First-principles data

According to DFT (LDA), a (100)-oriented Fe3Ni2 surface [No. 53] (8.0 Å film) (remark: doubtful: it includes the strain energy of another functional's geometry) has an E_surf of 2.68 J m-2. At the DFT-HSE06 level, a (100)-oriented Ba2InO3Br surface [No. 129] (6.4 Å film) shows an E_surf of 0.71 J m-2. At the DFT-PBEsol level, a (110)-oriented Cs2RbAsF6 surface [No. 225] (10.0 Å film) shows an E_surf of 0.26 J m-2. At the vdW-DF3-opt1 level, a (10-11)-oriented Cr2Mn surface [No. 164] (9.9 Å film) (remark: doubtful: it includes the strain energy of another functional's geometry) shows an E_surf of 3.67 J m-2.